Calculated properties

Calculations on cubic La3ZrO in Pm-3m with r2SCAN+rVV10 yield a ΔHf of -1.17 eV/atom. Calculations on Pt2Te in P63/mmc with r2SCAN+rVV10 yield a ΔHf of -0.18 eV/atom.